Simulation summary

formula  case  theory  remark  result
Ru(0001), with a quarter layer of O in hcp hollows (2×2)  reaction H2 → H* + H* (with one H going to the surface's O), 1.01 nm² cell  r2SCAN+rVV10  not checked against measurements  adsorbed-product state energy with respect to the isolated reactants (with annealing of the surface) -0.44 eV
reaction star-C4* → CCC* + C* on Al/Sc-terminated Al3Sc(111)  star-C4: three bare carbon atoms around a fourth  RPBE//rev-vdW-DF2  not checked against measurements; an adsorbed atom has sunk below the surface  reaction energy at infinite separation of the adsorbed species -0.30 eV
Mo(110) with 0.9 F per nm² on its terrace  etch step *MoF2 + *F → MoF3(g) (the Mo is an adatom, and takes F from the terrace), 1.12 nm² cell  RPBE//r2SCAN+rVV10  not checked against measurements; a structure isn't fully relaxed; its electronic state is in doubt  energy change of the surface reaction up to the adsorbed products, without desorption 0.74 eV
the reaction BH2N(CH3)2* → BHN(CH3)2* + H* on W(110)  -  r2SCAN+rVV10//rev-vdW-DF2  not checked against measurements  reaction energy at infinite separation of the adsorbed species -0.11 eV
the reaction CH3CH2CH* → CH3CH2C* + H* on Si-terminated tetragonal MoSi2(112)  -  r2SCAN+rVV10//rev-vdW-DF2  not checked against measurements  reaction energy at infinite separation of the adsorbed species -0.37 eV
Si(100)-(2×1), with one H on each dimer atom  etch step (*Si)2SiF2 + H2O2(g) → (*Si)SiF2(OH) + *Si(OH) (H2O2 breaking the Si-Si back bond; once the site has reacted with 1 HF), 1.18 nm² cell  r2SCAN+rVV10  not checked against measurements  ΔE_rxn (separated reactants → product) -4.92 eV; reaction energy ΔE = E(product) − E(separated reactants), most favorable site found -5.15 eV
the reaction CH3CHCH2* → CH3CHCH* + H* on Al-terminated RuAl(100)  -  optB88-vdW//rev-vdW-DF2  not checked against measurements  reaction energy at infinite separation of the adsorbed species 0.41 eV
CCHCHC* → CHCHC* + C* on O-precovered Ir(111) (3.9 O/nm²)  A = 1.03 nm²  rev-vdW-DF2  not checked against measurements  reaction energy at infinite separation of the adsorbed species 0.88 eV